Computed values

- Tl<sub>2</sub>CuCdF<sub>6</sub> in I4/mmm, tetragonal: r²SCAN ab-plane hole mass 6.9 m0, hole effective mass along the c axis 1.7 m0